With ωB97M-V//ωB97X-D3(BJ), we obtain for the gas-phase dissociation GeMe2(NMe2) → GeMe2 + NMe2 (remark: not checked against measurements; a structure keeps a stray imaginary mode) a 0 K bond dissociation energy of 1.94 eV.
Calculations on the gas-phase dissociation SiCl2Br2 → SiCl2Br + Br with PBE0-D3(BJ)//ωB97X-D3(BJ) (remark: not checked against measurements) yield a 0 K bond dissociation energy of 3.78 eV.
Calculations on gas-phase TaI homolysis to Ta and I with r²SCAN-D4//ωB97X-D3(BJ) (remark: not checked against measurements; includes a large, rough spin-orbit shift; a ground state's spin is unsure; an atom's spin-orbit lowering may be too small) yield a 0 K bond dissociation energy of 2.95 eV.
With ωB97M-V//ωB97X-D3(BJ), we obtain for Cl atom loss from gaseous WF2Cl3 to form WF2Cl2 (remark: not checked against measurements) a 0 K bond dissociation energy of 3.28 eV.
With B2GP-PLYP-D3(BJ)//ωB97X-D3(BJ), we obtain for Cl atom loss from gaseous SiCl3I to form SiCl2I (remark: not checked against measurements) a 0 K bond dissociation energy of 4.46 eV.
With PBE0-D3(BJ)//ωB97X-D3(BJ), we obtain for Cl atom loss from gaseous AlCl2 to form AlCl (remark: not checked against measurements) a 0 K bond dissociation energy of 3.11 eV.
With r²SCAN-D4//ωB97X-D3(BJ), we obtain for O atom loss from gaseous SeOF to form SeF (remark: not checked against measurements) a 0 K bond dissociation energy of 4.62 eV.
With r²SCAN-D4//ωB97X-D3(BJ), we obtain for the gas-phase dissociation WCp2H → WCpH + Cp (remark: not checked against measurements) a 0 K bond dissociation energy of 5.24 eV.
Calculations on Cl atom loss from gaseous AsCl2Br to form AsClBr with r²SCAN-D4//ωB97X-D3(BJ) (remark: not checked against measurements) yield a 0 K bond dissociation energy of 3.14 eV.
With PBE0-D3(BJ)//ωB97X-D3(BJ), we obtain for I atom loss from gaseous POI to form PO (remark: not checked against measurements) a 0 K bond dissociation energy of 2.44 eV.
Calculations on Cl atom loss from gaseous CH2ClI to form CH2I with r²SCAN-D4//ωB97X-D3(BJ) (remark: not checked against measurements) yield a 0 K bond dissociation energy of 3.20 eV.
With PBE0-D3(BJ)//ωB97X-D3(BJ), we obtain for the gas-phase dissociation Ti(iPr)Cl3 → Ti(iPr)Cl2 + Cl (remark: not checked against measurements) a 0 K bond dissociation energy of 4.22 eV.
With PBE0-D3(BJ)//ωB97X-D3(BJ), we obtain for F atom loss from gaseous ReF3 to form ReF2 (remark: not checked against measurements) a 0 K bond dissociation energy of 4.53 eV.
With CCSD(T)//ωB97X-D3(BJ), we obtain for the gas-phase dissociation SiMe2(CF3) → SiMe2 + CF3 (remark: not checked against measurements) a 0 K bond dissociation energy of 2.69 eV.
With ωB97M-V//ωB97X-D3(BJ), we obtain for the gas-phase dissociation HiPr-amd → CH3CHNHC(CH3)NCH(CH3)2 + CH3 (parent molecule: N,N'-diisopropylacetamidine) (remark: not checked against measurements) a 0 K bond dissociation energy of 3.48 eV.
With B2GP-PLYP-D3(BJ)//ωB97X-D3(BJ), we obtain for H atom loss from gaseous YH3 to form YH2 (remark: not checked against measurements) a 0 K bond dissociation energy of 2.96 eV.